Computed values

| Compound | Symmetry | Method | Remark | Magnetization M [μB per atom] |
|---|---|---|---|---|
| H8SiBC4N | P-1, no. 2 | r2SCAN+D4 | - | 0.00 |
| In2SiS | P3m1, no. 156 | r²SCAN | - | 0.00 |
| Ba3La4O9 | R3, no. 146 | r²SCAN | - | 0.00 |
| TiIrSn | F-43m | r²SCAN | - | 0.32 |
| Pb2Ta2O7 | Cmc21 | r²SCAN | - | 0.00 |
| Sc2TiN2 | P-3m1, no. 164 | r2SCAN+D4 | - | 0.00 |
| Ti3WO8 | P2/m, no. 10 | r2SCAN+U | - | 0.00 |
| Sr21La6O26 | R3m, no. 160 | r²SCAN | the magnetic order is undecided | 0.00 |